Computed values

the aqueous reaction H2O + Ta(O)(OH)2(OTa(O)(OH)2) → Ta(O)(OH)3 + Ta(O)(OH)3, undissociated molecules at 1 mol/L in pure water, no explicit solvent / ωB97M-V/C-PCM//B3LYP-D4 (remark: checked against only a few measurements) / reaction free energy at 25 °C: 5.5 kJ mol⁻¹
clean (0001) surface of cobalt, Cl atom (in Cl2MoO; bonded to Mo, and to Co of the surface) of the adsorbed product of the step MoO2Cl2 → MoOCl2* + O*, adsorbate coverage of 1.19 per nm² / RPBE ΔSCF on r2SCAN+rVV10 geometries (remark: not checked against measurements; the product may have lower forms) / BE(Cl 2p3/2) + Φ(adsorbate-free surface) − BE(Cl 2p3/2, Cl bonded to Mo in MoO₂Cl₂ gas): -2.87 eV
electron-impact fragmentation of GaFCl gas into the cation GaF⁺ and the atomic anion Cl⁻ / ωB97M-V//ωB97X-D3(BJ) (remark: not checked against measurements) / Eth (thermochemical, 0 K): 8.83 eV
AlN:Gd (33.3 cat%), layered hexagonal structure with the layers fixed flat, in-plane cell vectors of the wurtzite phase's (0001) plane scaled by +3% biaxial strain, one special quasi-random Al₃₂Gd₁₆N₄₈ cell / HSE06 on r2SCAN+rVV10 geometries (remark: not checked against measurements; 4f levels left out) / VBM relative to the wurtzite film's VBM (anion-aligned): 0.71 eV / conduction-band minimum (CBM) position vs. that of the WZ film, with energies lined up at the anions: -0.37 eV
single Rh adatom on a free-standing pristine 1T-TiS₂ monolayer / rev-vdW-DF2 on r2SCAN+rVV10 geometries (remark: not checked against measurements) / penetration barrier through the sheet from the landing site: 1.67 eV
bare TiN(100), MoCl5 adsorbed on a full inhibitor layer of butylphosphonic acid (bound by BuPO3H2 → PC4H10O3* + ½ H2; 5.6 per nm²), less one molecule per cell,, 1.78 nm² cell / rev-vdW-DF2//r2SCAN+rVV10 (remark: not checked against measurements; the adsorbed precursor is ionized, so this holds only at about one per cell) / energy change on adsorption of the intact molecule (negative if bound): -1.26 eV
Si₀.₅Ge₀.₅(100)-(2×1):H (1 H per dimer atom), aniline adsorbed, lateral cell area 1.22 nm², under 10 Pa of gas / transition-state theory on rev-vdW-DF2//r2SCAN+rVV10 (remark: not checked against measurements; one random arrangement of the alloy) / log10 of the equilibrium fractional coverage of the molecular (non-dissociated) precursor state at 250 °C, ignoring its reactions: -9.1
hydroxylated m-ZrO₂(-111) with 4.5 × 10¹⁴ bridging OH/cm², reaction O-H* + Hf(MeCp)2Me(OMe) → O-Hf(MeCp)2Me* + MeOH (Hf(MeCp)2Me(OMe) = methoxo(methyl)bis(methylcyclopentadienyl)hafnium), 1.33 nm² of surface per supercell / r2SCAN+rVV10 (remark: this method missed its lab check on barriers; a lower path may exist) / apparent barrier (transition state vs. separated reactants): -0.98 eV
aqueous cleavage of the Ga-O bond of Ga(OH)2(H2O)-OZn(OH)(H2O)2 (a cluster model of an oxide of In, Ga, Zn or Sn, such as IGZO or ITO) by OH⁻, microsolvated by 3 additional H2O, c(etchant) = 1 mol/L, bond hydrolysis / ωB97M-V/SMD//B3LYP-D4 (remark: this method missed its lab check; the metal has fewer neighbors than in many solids, so may react far more easily than its film; the metal may hold too few waters; ωB97M-V's barriers on metals are below measured ones; forms with a further bridge, which can be much lower, were left out) / in vacuo electronic energy contribution to the free energy of activation at 25 °C: 44.8 kJ mol⁻¹ / continuum solvation contribution to the Gibbs energy of activation at 25 °C: -7.7 kJ mol⁻¹ / zero-point energy contribution to the Gibbs free energy of activation at 25 °C: -1.6 kJ mol⁻¹ / thermal enthalpy contribution to the Gibbs free energy of activation at 25 °C: -1.4 kJ mol⁻¹ / entropic barrier −TΔS‡ at 25 °C: 3.1 kJ mol⁻¹
T-phase (P42/nmc) HfO₂ (100) film with 8 layers of metal ions and vacuum on both sides, indexing cell 3.6 Å × 3.6 Å × 5.2 Å, NH₃ uptake of 1 per 37 Å² per side / r2SCAN on r2SCAN+rVV10 geometries (remark: not checked against measurements; it may have no barrier to the lower form; sensitive to the arrangement of H; only metastable) / absolute difference in E_vac between the top and bottom surfaces: 0.00 eV
the bcc W(110) / 7 B atoms per nm² / bcc W(110) junction, listed from the bottom up, close-packed rows parallel / r2SCAN meta-GGA (remark: an idealized interface) / Bader charge transfer per unit area, B (positive when the B donates electrons): -5.5 e/nm²
gas-phase dissociative ionization e⁻ + HfCpH2 → HfH2⁺ + Cp + 2 e⁻ / ωB97M-V//ωB97X-D3(BJ) (remark: not checked against measurements) / Eth (thermochemical, 0 K): 11.83 eV
gas-phase dissociative electron attachment e⁻ + SnCl3(OtBu) → SnCl2(OtBu)⁻ + Cl / PBE0-D3(BJ)//ωB97X-D3(BJ) (remark: not checked against measurements) / Eth (thermochemical, 0 K): -0.10 eV
ethylcyclopentadienyl adlayer on the mixed Al/Co-terminated CoAl(110) surface, slab area 0.91 × 10⁻¹⁴ cm² per cell / rev-vdW-DF2 (remark: not checked against measurements) / adsorbate formation energy averaged over the layer, 1.1 nm⁻², with chemical potentials set by CH₄(g) and H₂(g): 5.60 eV / adsorbate formation energy averaged over the layer, 2.2 nm⁻², with chemical potentials set by CH₄(g) and H₂(g): 5.60 eV / adsorbate formation energy averaged over the layer, 4.4 nm⁻², with chemical potentials set by CH₄(g) and H₂(g): 6.17 eV
amorphous In₂O₃ (a-In₂O₃), In atom (bonded to 6 O; to 5 O without the defect; 2.55 Å from the defect) at interstitial H (charge -1; as a hydroxyl; nearest metals In at 2.4 Å, In at 2.5 Å, In at 2.6 Å, In at 2.8 Å and In at 3.1 Å) / r2SCAN meta-GGA (remark: such values missed their lab check, which had only other elements; a learned potential made the glass; the structure isn't a minimum in HSE06; metals trap two of the electrons, and in HSE06 such forms are almost never as stable as charge +1; includes a lasting rearrangement of the glass; the sign means little, as η is near 1) / ¹¹⁵In NMR quadrupolar coupling parameter C_Q: 140 MHz / EFG asymmetry parameter η: 0.93
β-Si3N4(0001) with 6.0 NH2 and 6.0 NH per nm², band of the Si-N stretch of NH2 bonded to Si (mixed with the motion of the slab's own bonds; 4 modes per cell) at the reacting site before the step N-H* + MoF6 → N-MoF5* + HF, 1.5 nm² cell / r2SCAN+rVV10 (remark: such values missed their lab check in r2SCAN+rVV10) / position of the band's lowest-lying mode in the harmonic approximation: 825 cm-1 / highest harmonic frequency in the band: 847 cm-1 / harmonic wavenumber ν̃ probed by a surface-normal electric field: 846 cm-1 / harmonic wavenumber for an electric field parallel to the surface: 832 cm-1